We ran GGA-PBEsol on the (110) surface of B2 RuZr [Pm-3m] (9.1 Å film) and found that its electronic DOS in a window of about ±0.2 eV centered on the Fermi energy is 0.745 states/eV per atom.
When the rhombohedral Bi (0001) surface (thickness t = 7.8 Å) is calculated with GGA-PBEsol, the electronic DOS in a window of about ±0.2 eV centered on the Fermi energy is 0.153 states/eV per atom.
When a (001) surface slab of WMo2Si6 (thickness ≈ 10 Å, indexed as {100} in the underlying tetragonal cell, Ti substituted for the outermost Mo) is calculated with GGA-PBEsol, the electronic DOS in a window of about ±0.2 eV centered on the Fermi energy is 0.568 states/eV per atom and the spin polarization around the Fermi energy is 10.59 %.
When a 2D form of ordered Ta0.5Nb0.5SSe [C2/m] (1 ML) is calculated with PBE+D3(BJ), the electronic DOS in a window of about ±0.2 eV centered on the Fermi energy is 0.518 states/eV per atom.
We ran r²SCAN on NiCu3 [R-3m] and found that its electronic DOS in a window of about ±0.2 eV centered on the Fermi energy is 0.478 states/eV per atom and its Fermi-surface average of v_F is 5.839 10⁵ m/s.
We ran DFT-LDA on a 2D form of ZrSnSe2S2 [P2/m] (1 ML) and found that its electronic DOS in a window of about ±0.2 eV centered on the Fermi energy is 0.195 states/eV per atom.
When the SnSi2 (110) surface [I4/mmm] (thickness t = 9.4 Å) is calculated with SCAN (remark: doubtful: the k-mesh, or the interpolation on it, may be too coarse), the electronic DOS in a window of about ±0.2 eV centered on the Fermi energy is 0.422 states/eV per atom.
When the (010) surface of NbWMo [Fmm2] (4.5 Å film) is calculated with GGA-PBEsol, the electronic DOS in a window of about ±0.2 eV centered on the Fermi energy is 1.039 states/eV per atom.
We ran vdW-DF on the (110) surface of Fe2PtPd [Pmmm] (4.3 Å film) and found that its electronic DOS in a window of about ±0.2 eV centered on the Fermi energy is 0.827 states/eV per atom, its spin polarization around the Fermi energy is -68.07 % and its maximum spin magnetic moment on a single atom is 3.063 μ_B.
We ran SCAN on a (100) surface slab of TaMoGe2Si2 (around 8 Å in thickness, indices relative to the ordered structure's axes) and found that its electronic DOS in a window of about ±0.2 eV centered on the Fermi energy is 0.557 states/eV per atom.
When the (11-20) surface of TaW2C3 [P-6m2] (5.9 Å film) is calculated with r²SCAN, the electronic DOS in a window of about ±0.2 eV centered on the Fermi energy is 0.535 states/eV per atom.
We ran GGA-PBEsol on the (001) surface of Fe2Mn [I4/mmm] (10.6 Å film) (remark: doubtful) and found that its electronic DOS in a window of about ±0.2 eV centered on the Fermi energy is 1.173 states/eV per atom, its spin polarization around the Fermi energy is -9.41 % and its maximum spin magnetic moment on a single atom is 2.088 μ_B.